AlGa3Te4 [Pm-3m, cubic] | HSE06 | near-Fermi-level density of states (DOS, window half-width ≈ 0.4 eV) 0.355 states/eV per atom
TiNbRu3Ga [Amm2, orthorhombic], [001] axis strained by +3%, remaining dimensions unchanged | r2SCAN | near-Fermi-level density of states (DOS, window half-width ≈ 0.2 eV) 0.168 states/eV per atom | strain energy 14.57 meV/atom | σ (uniaxial, tension positive) 10.34 GPa